First-principles data

crystal; space group; system; lab value; functional; result
RbIO3; Pmn2_1, orthorhombic; on the lattice of CsIO3; -; HLE17; "E_onset (α = 10 μm⁻¹) 3.794 eV; optical reflectivity at a wavelength of 589 nm 10.18 %; refractive index at 589 nm 1.937; k (589 nm) 0.000; refractive index at 193 nm 1.504; k (193 nm) 0.636"
Zr4V2CN5; P3m1, trigonal; -; -; PET-OMAD-S (machine-learned potential); atomic volume 11 Å³/atom
Cu2ZnPbS4; I-42m; -; -; DFT-r2SCAN; lowest optical phonon frequency at Γ (imaginary shown as negative) 69.75 1/cm
nickel gallium silicide (Ni2GaSi); P6_3/mmc, hexagonal; -; -; HISS; calculated electronic band gap 0.0 eV
Au-Cu compound Au4Cu; I4/mmm, tetragonal; -; -; PET-OMat-S (machine-learned potential); lowest optical phonon frequency at Γ (imaginary shown as negative) 45.86 1/cm
strontium calcium tin oxide (SrCaSn3O8); Cm, monoclinic; -; -; mBEEF; me* 0.39 mₑ
Lu-Mo compound LuMo5; P4/mmm, tetragonal; +0.5% uniaxial strain along [100]; -; DFT-r2SCAN; "density of states N(E) averaged over approximately EF ± 0.2 eV 0.729 states/eV per atom; elastic strain energy 0.373 meV atom⁻¹; σ (uniaxial, tension positive) 1.457 GPa"
I2Br; C2; -; -; r²SCAN+D3(BJ); atomic volume 41 Å³/atom
ordered K1.5Na0.5HOCl; Pm, monoclinic; -; -; DFT-r2SCAN; "Γ-point frequency of the computational cell's topmost phonon branch 3784 1/cm; formation energy referenced to the P21/m phases of K2HOCl and Na2HOCl 12.50 meV atom⁻¹"
calcium tin selenide (CaSnSe2); R-3m, rhombohedral; -; -; HSE12; calculated Eg (direct) 1.660 eV
beta-cristobalite SiO2; I-42d; +4.5% biaxial strain in the (110) plane; "unstrained SiO2 (amorphous): refractive index 1.46 (infrared); unstrained SiO2 (α-quartz, P3121): exciton binding energy 0.6 eV (single crystal, approximate, absorption edge minus first exciton peak)"; G0W0+BSE; "lowest direct exciton binding energy 1.415 eV; refractive index n at 589 nm with electron-hole interaction 1.479"
Sr-Pt-Au compound Sr2PtAu; P4/mmm, tetragonal; -; -; DFT-PBEsol; B0 53 GPa